- Al4Co5Pb (#123): AM05 V/N 12.3 Å³ per atom
- CdCl2H2MgO2 (#156): PBEsol V/N 13.8 Å³ per atom
- Cu3Au-type InNi3, -2.4% uniaxial strain along [001]: PBEsol V/N 12.4 Å³ per atom
- La2SbSe (#166): OFR2 V/N 30.6 Å³ per atom
- C4Hf3Ta (#139): r2SCAN+SOC V/N 12.1 Å³ per atom
- C3Si5 (#121), +3% uniaxial strain along [001]: non-SCC DFTB (tight binding) V/N 14.6 Å³ per atom
- CSn3Ta (#221): PBEsol V/N 19.4 Å³ per atom
- V3C2N (C2/m): r²SCAN V/N 8.8 Å³ per atom
- CdHg4Se3Te2 (#44), -0.8% biaxial strain in the (001) plane: SOGGA V/N 30.6 Å³ per atom
- half-Heusler GaPtTa, +1% uniaxial strain along [110]: PBEsol V/N 18.0 Å³ per atom
- Ge2SSnTe2 (#156), at 2 GPa: PET-OMAD-S (machine-learned potential) V/N 24.3 Å³ per atom
- Co3NiRu4 (#229): r²SCAN V/N 12.7 Å³ per atom